Calculated properties

crystal; space group; functional; theoretical least direct gap [eV]; theoretical band gap with spin-orbit coupling [eV]
orthorhombic AlSr₃As₃; Cmce; HSE06; 1.58; 1.52